Calculated properties

With PBEsol, we obtain for the (010) surface of FeB-type TiSi (Pnma) (5.4 Å film) an avg. NN distance r_NN of 2.432 Å, a z_max − z_min of the slab's atomic positions of 3.858 Å and a min. internuclear distance of 2.363 Å.